Simulation summary

tetragonal cesium vanadium telluride (CsVTe₂) (I4̄m2) | GGA-PBE | total magnetic moment per atom: 0.5 Bohr magnetons per atom
rhombohedral cesium thulium sulfide (CsTmS₂) (R3̄m) | r2SCAN+rVV10 (remark: 4f moments left out) | total magnetic moment per atom: 0.0 Bohr magnetons per atom
orthorhombic lithium rhodium tin oxide (LiRhSnO₄) (Imma) | r²SCAN | total magnetic moment per atom: 0.0 Bohr magnetons per atom
orthorhombic Ba₂Pd₄Ag₃In₃ intermetallic (Pmm2) | r²SCAN | total magnetic moment per atom: 0.0 Bohr magnetons per atom